{"compound": "amorphous WO3 with 4.1 OH per nm² (a model of tungsten's native oxide), carrying the product of O-H* + RuCpEt(CO)2 → O-Ru(C5H5)(CO)2* + C2H6", "system": "reaction Ru(C5H5)(CO)2* + H2 → RuH(CO)2* + CpH, 1.46 nm² cell", "method": "r2SCAN+rVV10", "remark": "one patch of a glass that a learned potential made; the precursor's own reaction is doubtful", "final-state (FS) bond length of the new Ru–H bond [angstrom]": 1.54}
{"compound": "Cu2O(100) with 5.6 bridging OH per nm² (a model of copper's native oxide), carrying the product of O-H* + RuCpEt(CO)2 → O-RuEt(CO)2* + CpH", "system": "reaction RuEt(CO)2* + H2 → RuH(CO)2* + C2H6, in-plane cell area 1.43 nm²", "method": "r2SCAN+rVV10", "remark": "the precursor's own reaction is doubtful", "final-state (FS) bond length of the new Ru–H bond [angstrom]": 1.84}
{"compound": "AlN(0001), with NH2 on three in four of the top Al atoms and NH3 on the rest, carrying the product of N-H* + Ru(acac)3 → N-Ru(acac)2* + Hacac", "system": "reaction Ru(acac)2* + H2 → RuH(acac)* + Hacac, in-plane cell area 1.00 nm²", "method": "r2SCAN+rVV10", "remark": "the polar slab has an unscreened field; the precursor's own reaction is doubtful", "final-state (FS) bond length of the new Ru–H bond [angstrom]": 1.56}
{"compound": "amorphous MoO3 with 4.1 OH per nm² (a model of molybdenum's native oxide), carrying the product of O-H* + Ru(dmpd)2 → O-Ru(dmpd)* + Hdmpd", "system": "reaction Ru(dmpd)* + H2 → RuH* + Hdmpd, in-plane cell area 1.46 nm²", "method": "r2SCAN+rVV10", "remark": "its electronic state is in doubt; one patch of a glass that a learned potential made; the precursor's own reaction is doubtful", "final-state (FS) bond length of the new Ru–H bond [angstrom]": 1.57}
{"compound": "methylated amorphous SiO2 (a model of SiOCH), with 2.8 Si-CH3 and 1.4 OH per nm², carrying the product of O-H* + Ru(acac)2(CO)2 → O-Ru(acac)(CO)2* + Hacac", "system": "reaction Ru(acac)(CO)2* + H2 → RuH(CO)2* + Hacac, in-plane cell area 1.45 nm²", "method": "r2SCAN+rVV10", "remark": "one patch of a glass that a learned potential made; the slab may have a lower form", "final-state (FS) bond length of the new Ru–H bond [angstrom]": 1.55}
{"compound": "amorphous HfO2 surface with OH groups at a density of 6.7 nm⁻², following the adsorption step Ru(PhEt)(Et-chd) + O-H* → O-Ru(PhEt)(Et-chd·H)*", "system": "reaction Ru(PhEt)(Et-chd·H)* + H2 → Ru(Et-chd·H)(H2)* + PhEt (with further changes of bonds), in-plane cell area 1.19 nm²", "method": "r2SCAN+rVV10", "remark": "one patch of a glass that a learned potential made; other bonds change too; the precursor's own reaction is doubtful", "final-state (FS) bond length of the new Ru–H bond [angstrom]": 1.75}
{"compound": "amorphous TiO2 with 4.1 OH per nm², carrying the product of O-H* + Ru(acac)3 → O-Ru(acac)2* + Hacac", "system": "reaction Ru(acac)2* + H2 → RuH(acac)* + Hacac, in-plane cell area 1.46 nm²", "method": "r2SCAN+rVV10", "remark": "one patch of a glass that a learned potential made; the precursor's own reaction is doubtful", "final-state (FS) bond length of the new Ru–H bond [angstrom]": 1.55}
{"compound": "wurtzite CoO(0001) with 5.7 bridging OH per nm² (a model of cobalt's native oxide), carrying the product of O-H* + RuCpEt(CO)2 → O-RuEt(CO)2* + CpH", "system": "reaction RuEt(CO)2* + H2 → RuH(CO)2* + C2H6, in-plane cell area 1.40 nm²", "method": "r2SCAN+rVV10", "final-state (FS) bond length of the new Ru–H bond [angstrom]": 1.58}
{"compound": "TiN(111), with a full layer of O in the places of the next N, and H on one O in three, carrying the product of O-H* + Ru(EtCp)(NC4H4) → O-Ru(EtCp)* + pyrrole", "system": "reaction Ru(EtCp)* + H2 → RuH* + EtCpH, in-plane cell area 0.93 nm²", "method": "r2SCAN+rVV10", "remark": "the precursor's own reaction is doubtful", "final-state (FS) bond length of the new Ru–H bond [angstrom]": 1.60}
{"compound": "β-Si3N4(0001) with 6.0 OH and 6.0 NH per nm², carrying the product of O-H* + RuCpEt(CO)2 → O-Ru(C5H5)(CO)2* + C2H6", "system": "reaction Ru(C5H5)(CO)2* + H2 → RuH(CO)2* + CpH, 1.50 nm² cell", "method": "r2SCAN+rVV10", "remark": "the slab has a lower form", "final-state (FS) bond length of the new Ru–H bond [angstrom]": 1.55}
{"compound": "amorphous Al2O3 with 7.2 OH per nm², carrying the product of O-H* + RuCpEt(CO)2 → O-RuEt(CO)2* + CpH", "system": "reaction RuEt(CO)2* + H2 → RuH(CO)2* + C2H6, in-plane cell area 1.11 nm²", "method": "r2SCAN+rVV10", "remark": "one patch of a glass that a learned potential made; the precursor's own reaction is doubtful; the slab has a lower form", "final-state (FS) bond length of the new Ru–H bond [angstrom]": 1.55}